DFT results

Q: What does r²SCAN with semicore states give for an O atom (bonded to 1 In, 1 Ga and 1 Zn at 1.83 to 2.08 Å) in a-InGaZnO4 obtained at a quenching rate of 3 K ps⁻¹ (defect-free, quenched sample 7) (remark: such values missed their lab check; a learned potential made the glass)?
A: The ¹⁷O NMR quadrupolar coupling parameter C_Q is 5.79 MHz.

Q: What does r²SCAN-D4//ωB97X-D3(BJ) give for gaseous SiCl2BrI (name: bromodichloroiodosilane)?
A: The adiabatic ionization potential is 9.61 eV.

Task: estimate the HSE06 (relaxed in HSE06) result for interstitial fluorine in amorphous indium zinc oxide (In:Zn = 1:1) (at a site where it rests at charge -1 as a fluoride ion, with F bonded to Zn at 2.10 Å, Zn at 2.11 Å, In at 2.29 Å, Fermi level at the conduction band minimum, against ½F2) (remark: a learned potential made the glass; not checked against measurements; one site in one model).
Answer: E^f (q = -1) -2.42 eV

Task: estimate the ωB97M-V//ωB97X-D3(BJ) result for the gas-phase dissociation GeCl3(NHtBu)⁺ → GeCl2(NHtBu) + Cl⁺ (remark: not checked against measurements; the ion is at best metastable).
Answer: 0 K dissociation energy 8.06 eV

Q: What does PBE0-D3(BJ) on r²SCAN+rVV10 geometries give for the reaction Si-N + NH3 → Si-NH2 + H-N of one molecule with one Si-N bond in Si3N4 in the amorphous state (at one 1.74 Å bond picked as typical, with the attacked Si bonded to 4 N, and the leaving N to 3 Si at angles of 109° and 130° to the bond) (remark: the same calculation in r2SCAN+rVV10 missed its lab check on reaction energies; a learned potential made the glass; other bonds change too; the attacked bond doesn't fully break)?
A: The reaction energy ΔE referenced to the isolated molecule and the bare glass, negative if favorable is 1.33 eV.

Task: estimate the r²SCAN on r²SCAN+rVV10 geometries result for a surface Zr atom (bonded to 6 O, and to O of the adsorbate; 1.6 Å below the adsorbate-free surface's top heavy atom; one of 2 alike) beside intact adsorbed HCOOH on surface-hydroxylated m-ZrO2(-111) (4.5 OH_br/nm²) (coverage 0.75 per nm²) (remark: at best metastable, as a reacted form is lower; a bond of the surface opens).
Answer: Bader effective charge of zirconium in the ground state 2.63 e and Bader charge on core-ionised Zr, counting the hole's positive charge 2.67 e

Q: What does PBE0-D3(BJ)//ωB97X-D3(BJ) give for the gas-phase dissociative ionization e⁻ + Ga(Me-amd) → Ga⁺ + Me-amd + 2 e⁻ (Me-amd: N,N'-dimethylacetamidinato) (remark: not checked against measurements)?
A: The 0 K thermochemical threshold energy is 9.60 eV.

Task: estimate the HSE06-D3(BJ)//r²SCAN+rVV10 result for the reaction O-H* + Ru(tmm)(CO)3 → O-Ru(CO)3(tmm·H)* (Ru(tmm)(CO)3 = tricarbonyl(trimethylenemethane)ruthenium) at a full inhibitor layer of acetic acid (bound by AcOH + OH* → C2H3O2* + H2O; 3.4 per nm²) on a-SiO2 (4.1 OH/nm²) (1.45 nm² cell) (remark: not checked against measurements; one patch of a glass that a learned potential made; the slab has a lower form).
Answer: ΔE, separated reactants → adsorbed products 0.97 eV

Task: estimate the optB88-vdW//r²SCAN+rVV10 result for the reaction C4H7O* + H2 → butanal + H* at a full inhibitor layer of butanal (bound by butanal → C4H7O* + ½ H2; 3.8 per nm²) on bare Ru(0001) slab (1.57 nm² cell) (remark: r2SCAN+rVV10 missed its lab check on layers' densities and losses).
Answer: ΔE‡ relative to the separated reactants -0.04 eV, maximum barrier from a local minimum on the reaction path 0.35 eV, ΔE, separated reactants → adsorbed products -0.17 eV, ΔE_rxn (separated reactants → separated products) 0.80 eV, reaction energy from the separated reactants to the separated products, with the surface annealed 0.65 eV and energy required to desorb the gaseous product 0.96 eV

Task: estimate the r²SCAN+rVV10 result for EtNH2 adsorbed on Si(100)-(2×1), with one OH and one H on each dimer, and every OH on the same side of the row (coverage 0.85 per nm², intact).
Answer: closest H···N hydrogen-bonding contact, surface O-H as donor 1.58 angstrom

Task: estimate the r²SCAN+rVV10 result for planar-constrained hexagonal h-Al0.75Sc0.25N with 4.17% of the cations replaced by Gd (stress-free, one quasi-random Al34Sc12Gd2N48 cell).
Answer: average Bader charge of Al 2.51 e, average Bader charge of Sc 1.88 e, average Bader charge of Gd 1.86 e and average Bader charge of N -2.32 e

Task: estimate the r²SCAN+rVV10 result for an inhibitor layer of pyridine (bound by pyridine → C5H4N* + ½ H2) on bare W(110) slab (1.48 nm² cell, 0.7 molecules per nm²).
Answer: van der Waals surface coverage 0.22, largest opening diameter 8.7 angstrom and average elevation of the molecules' outermost atoms above the surface 2.9 angstrom

Task: estimate the optB88-vdW//rev-vdW-DF2 result for BCl3(a) → BCl2(a) + Cl(a) on the Mo(321) surface with a preadsorbed boron density of 23.4 atoms/nm² (1.11 nm² cell) (remark: the same calculation in rev-vdW-DF2 missed its lab check on clean surfaces' barriers; the surface itself rearranges; the layer rearranges into a lower form than its reference; the layer has a lower arrangement that the search missed; the saddle has no imaginary mode on a rigid slab; counts from the reactant's rearranged layer).
Answer: reverse reaction barrier with respect to separately adsorbed products 0.55 eV

Task: estimate the PBEsol ΔSCF on HSE06 geometries result for a Si atom (bonded to 3 Si at 2.35 to 2.37 Å; 0.0 Å from the defect's centre; 0.6 Å into the Si from the interface) at a Si dangling bond (backed by three Si, a centre of the Pb family) (charge -1; 0.6 Å into the Si from the interface) in a stack of nitrided Si(110)/SiO2 stack (remark: atoms' shifts narrowly missed their lab check; one small model of the interface; the frozen core made Si's shifts 12% too large in test molecules).
Answer: ΔE_B(Si 2p) relative to the same atom in the defect-free system -1.31 eV, initial-state contribution to the Si 2p core-level shift relative to the same atom without the defect -1.03 eV and final-state component of the Si 2p CLS vs. the same atom in the defect-free cell -0.28 eV

Q: What does r²SCAN with HSE06 band edges give for a Li dopant on a Hf site (LiHf) in ferroelectric orthorhombic hafnium dioxide?
A: The ZPL (e⁻ capture at q = -1) is 4.30 eV, the relaxation energy for electron capture in charge state -1 is 3.89 eV, the average phonon energy ⟨ħω⟩ for electron trapping at a defect of charge -1 is 59 meV, the Huang–Rhys factor S (lower bound, electron capture, q = -1) is 66.3 and the classical barrier for electron capture by multiphonon emission at a center of charge -1 is 0.01 eV.

Task: estimate the r2SCAN meta-GGA result for the Ni adatom on Si-terminated fluorite NiSi2(311) (ideal cut, lowest-energy termination) (remark: not checked against measurements; its lowest form is Ni on Si's site plus Si adatom; a lower path may exist; a lower form of the defect may exist; this ideal face wouldn't be stable in equilibrium).
Answer: Vineyard prefactor for hopping along [0-11] 81 THz and imaginary frequency at the top of the migration barrier along [0-11], given as a positive number 3.4 THz